Calculated properties

crystal	space group	system	method	remark	result	experimental value
orthorhombic Ti3SrCa2O9	No. 38	-	GGA-PBEsol	-	formation enthalpy -3.25 eV atom⁻¹	-
Zn4S2SeTe	P3m1	P3m1 order with 10% unlike pairs	PET-MAD-S 1.6+D3(BJ) (machine-learned potential)	-	ΔE relative to the P3m1 ordered structure (20% unlike pairs) 0.090 meV per atom	-
cubic RuHfSnPbO6	No. 216	-	SevenNet-0 (machine-learned potential)	without LO-TO splitting	ω_max(Γ) 780 1/cm	-
monoclinic ZrHf3CN3	No. 6	-	rev-vdW-DF2	-	electronic density of states near the Fermi level (within about 0.2 eV) 0.263 states/eV per atom	-
cubic AlLa3P	No. 221	-	GGA-PBE	-	bulk elastic modulus 48 GPa	-
tetragonal MoW3O12	No. 75	-2% biaxial strain in the (001) plane	GGA-PBEsol	-	cell volume per atom 13.1 Å³ per atom	-
Ti8CN7	Cmmm	+3% biaxial strain in the (001) plane	PET-OMat-S (machine-learned potential)	-	cell volume per atom 10.1 Å³ per atom	-
monoclinic Li4SiGeO6	No. 8	+2.4% uniaxial strain along [001], other dimensions held	vdW-DF2	-	conduction-band effective mass 0.64 m0	-
trigonal Zn3SSeTe	No. 156	-	HSE06	-	calculated direct gap Eg,dir 1.316 eV	-
CuCo2AlO4	C2/m	+1.5% biaxial strain in the (001) plane	GGA-PBE	-	cell volume per atom 10.5 Å³ per atom	-
monoclinic V2NbTa5C8	No. 10	+1% uniaxial strain along [100]	GGA-PBE	-	electronic density of states near the Fermi level (within about 0.4 eV) 0.396 states/eV per atom; E_strain 1.661 meV per atom; uniaxial stress (+ tensile, − compressive) 5.036 GPa	-
rock-salt lead monotelluride	No. 225	+1.5% uniaxial strain along [001], other dimensions held	GGA-PBE	doubtful	⟨ε∞⟩ 26.39; long-wavelength index of refraction (isotropic average) 5.137	unstrained PbTe (Fm-3m): refractive index 5.66 (at 10000 nm, 300 K); unstrained PbTe (rock-salt, Fm-3m): electronic permittivity 32.6
trigonal In8Te2Se3S3	No. 156	-1.6% uniaxial strain along [1-100]	PBE+D3(BJ)	-	cell volume per atom 29.5 Å³ per atom	-
Mo2SSe3	-	sheet, +1% uniaxial strain along a shortest lattice vector	HSE06	doubtful	E_vac − E_VBM 5.74 eV	-
Bi2Sb2Se3Te3	R3m	+1% biaxial strain in the (0001) plane	MACE-MPA-0+D3(BJ) (machine-learned potential)	-	E_strain 1.117 meV per atom; direction-averaged in-plane stress σip (positive for tension) 0.586 GPa	-
hexagonal AlGa2As3	No. 186	-	MACE-MPA-0 (machine-learned potential)	-	cell volume per atom 23.6 Å³ per atom	-
tetragonal RhIr	No. 123	-	GGA-PBE	-	electronic density of states near the Fermi level (within about 0.2 eV) 1.187 states/eV per atom; mean Fermi velocity ⟨vF⟩ 5.829 10⁵ m/s	-
MnFe6Co	P4/mmm	-1.5% biaxial strain in the (001) plane	GGA-PBE	-	cell volume per atom 11.2 Å³ per atom	-
monoclinic PtHfSe2Te2	No. 6	on the lattice of HfZrSe2Te2	PBE+D3(BJ)	-	mean nearest-neighbour (NN) spacing 2.631 Å; average nearest-neighbor distance at the 6-coordinate Pt site 2.668 Å	-
monoclinic zirconium titanate	No. 11	-	GGA-PBE	-	conduction-band effective mass 1.28 m0	-
orthorhombic NbTa2TiC4	No. 65	-1.6% biaxial strain in the (001) plane	LDA	-	electronic density of states near the Fermi level (within about 0.2 eV) 0.323 states/eV per atom; E_strain 12.60 meV per atom; direction-averaged in-plane stress σip (positive for tension) -11.88 GPa	-
trigonal Ge2Al2Te5	No. 164	-	LDA	-	formation enthalpy -0.23 eV atom⁻¹	-
Cs2K3CuO2Te	P-4m2	-	GGA-PBEsol	without LO-TO splitting	ω_max(Γ) 615 1/cm	-
tetragonal InBN2	No. 115	-	PBE0	-	calculated direct gap Eg,dir 2.574 eV	-